MACE-MPA-0 (machine-learned potential) predicts that GaAlNAs [Pmc2₁] (remark: doubtful: it relaxed to a cell whose proportions differ from the given one's by over 8%) has a lowest ω_opt(Γ) (< 0 if imaginary) of 85.83 1/cm.

rigid-ion Morse (force field) predicts that cubic BZO (uniaxial strain ∥ [111]: -2.4%) has a lowest ω_opt(Γ) (< 0 if imaginary) of 131.6 1/cm.

PBEsol gives RuIr [P4/mmm] (+2.25% (001) biaxial strain, out-of-plane dimension fixed) a lowest ω_opt(Γ) (< 0 if imaginary) of 140.6 1/cm.

PBEsol predicts that ScPb2BiO6 [Amm2] has a lowest ω_opt(Γ) (< 0 if imaginary) of -59.75 1/cm.

WC predicts that ReO3-type tungstic oxide (uniaxial strain ∥ [001]: +0.8%) has a lowest ω_opt(Γ) (< 0 if imaginary) of -296.5 1/cm.

SevenNet-l3i5 (machine-learned potential) predicts that CaGa2Al2 [C2/m] has a lowest ω_opt(Γ) (< 0 if imaginary) of 46.21 1/cm.

GFN1-xTB (tight binding) predicts that ordered Ga₀.₅Al₀.₅Sb₀.₂₅As₀.₇₅ [Cm] has a lowest ω_opt(Γ) (< 0 if imaginary) of 18.74 1/cm.

MACE-MPA-0 (machine-learned potential) predicts that NbVSe₄ [Cmmm] (remark: not the ground state) has a lowest ω_opt(Γ) (< 0 if imaginary) of 22.21 1/cm.

PET-OMat-S (machine-learned potential) gives ordered Ga₀.₅In₀.₅As₀.₅Sb₀.₅ [R3m] a lowest ω_opt(Γ) (< 0 if imaginary) of 40.19 1/cm.

LDA gives Pb₂HgSe₃ [Immm] a lowest ω_opt(Γ) (< 0 if imaginary) of 13.29 1/cm.

LDA predicts that In₂AlAsSb₂ [P3m1] (+2% isotropic strain within the (0001) plane) has a lowest ω_opt(Γ) (< 0 if imaginary) of 36.37 1/cm.

rVV10 predicts that Ge₂Ga₂Te₅ [P3̄m1] (keeping the Ge₂Sc₂Te₅ lattice) has a lowest ω_opt(Γ) (< 0 if imaginary) of -64.77 1/cm.

PBEsol predicts that beta-magnesium dihydride [Pa3̄] has a lowest ω_opt(Γ) (< 0 if imaginary) of 134.9 1/cm, an average high-frequency dielectric constant of 4.861, a mean long-wavelength refractive index of 2.205 and an optical anisotropy Δn (ne − no) of 0.000. As measured, MgH2 (P42/mnm) has a refractive index of 1.96 (at 589 nm, greatest principal value).

PET-MAD-S 1.6 (machine-learned potential) gives HfSi2C3 [P3m1] a lowest ω_opt(Γ) (< 0 if imaginary) of 34.11 1/cm.

optB88-vdW predicts that LaSc [P4/mmm] (+2% isotropic strain within the (001) plane) has a lowest ω_opt(Γ) (< 0 if imaginary) of 150.3 1/cm.

PBEsol predicts that WZ indium(III) phosphide has a lowest ω_opt(Γ) (< 0 if imaginary) of 49.85 1/cm.

Stillinger-Weber (force field) predicts that ordered Hg₀.₅Zn₀.₅S [P3m1] (keeping the HgZnSe₂ lattice) has a lowest ω_opt(Γ) (< 0 if imaginary) of 77.92 1/cm.

PBEsol gives ordered KCl₀.₇₅Br₀.₂₅ [R3̄m] (+2% isotropic strain within the (0001) plane) a lowest ω_opt(Γ) (< 0 if imaginary) of 50.20 1/cm and an average high-frequency dielectric constant of 2.429.

MACE-MPA-0 (machine-learned potential) predicts that InAgO [P4̄2m] (remark: doubtful: it relaxed to a cell whose proportions differ from the given one's by over 8%) has a lowest ω_opt(Γ) (< 0 if imaginary) of -75.82 1/cm.

rVV10 predicts that ScPbSbBr₂ [P6̄m2] has a lowest ω_opt(Γ) (< 0 if imaginary) of -89.55 1/cm.

rev-vdW-DF2 predicts that MgTiO3 [P4mm] has a lowest ω_opt(Γ) (< 0 if imaginary) of 84.38 1/cm.

LDA gives α-stannous oxide [P4/nmm] (-1% isotropic strain within the (001) plane) a lowest ω_opt(Γ) (< 0 if imaginary) of 116.4 1/cm.

PET-OMAD-S (machine-learned potential) predicts that Zn₃InPAs₂ [P6̄m2] has a lowest ω_opt(Γ) (< 0 if imaginary) of -58.60 1/cm.

PET-OMat-S (machine-learned potential) gives ZnSnPAs [Pmm2] (uniaxial strain ∥ [010]: -0.5%) a lowest ω_opt(Γ) (< 0 if imaginary) of 67.59 1/cm.